Computed values

* rhombohedral Cd3Be2Se4Te (R3m), uniaxial strain ε = +3% along [0001]: GGA-PBEsol elastic strain energy 5.949 meV per atom, tension-positive uniaxial stress 2.655 GPa
* monoclinic C8H18N2S4 (C2/m): mBEEF CBM effective mass 1.76 m_e
* triclinic ScPS2Se2 (P1): HSE06 hybrid DFT calculated direct gap E_g,dir 1.946 eV, hole effective mass (harmonic mean over directions) 1.150 m_e, modulus of rigidity (Hill average) 14.00 GPa, polycrystalline Young's modulus (Hill) 35.43 GPa, VRH Poisson's ratio 0.265, aggregate compressional wave velocity V_P 3.681 km s⁻¹
* tetragonal YCr2Si2 (I4/mmm): AM05 magnetization M 0.00 μB per atom
* β-WB (Cmcm), uniaxial strain ε = +1.6% along [010]: AM05 density of states N(E) averaged over approximately E_F ± 0.2 eV 0.413 states/eV per atom, Fermi-surface average of v_F 6.537 10⁵ m/s
* tetragonal UPdAs2 (P4/nmm): r2SCAN meta-GGA (remark: doubtful) V/N 19.3 Å³ per atom
* α-cristobalite-like CO2: GGA-PBEsol lowest q = 0 optical phonon frequency ν_opt (minus sign if imaginary) 159.3 cm-1, ⟨ε_∞⟩ 3.309, n_avg (long-wavelength limit, mean over directions) 1.819, optical birefringence (extraordinary minus ordinary) 0.004 [experiment: CO2 (cubic): refractive index = 1.4 (at 589 nm, solid CO2)]
* RuTi2O6 (P312), +1.5% biaxial strain in the (0001) plane: TPSS calculated band gap 0.00 eV